- Rh(111) clean surface, reaction Et* + H* → C2H6 (ligand's removal by adsorbed hydrogen; following C2H6 → Et* + H*), 0.99 nm² surface cell: transition-state theory on rev-vdW-DF2//r2SCAN+rVV10 (remark: not checked against measurements; its electronic state is in doubt; r2SCAN+rVV10's magnetism here may be an artefact) log₁₀ of the first-order rate constant for barrier crossing at 100 °C, in s⁻¹ 6.2, log₁₀ of the first-order rate constant for barrier crossing at 200 °C, in s⁻¹ 7.9, log₁₀ of the first-order rate constant for barrier crossing at 300 °C, in s⁻¹ 8.9, log₁₀ of the first-order rate constant for barrier crossing at 400 °C, in s⁻¹ 9.7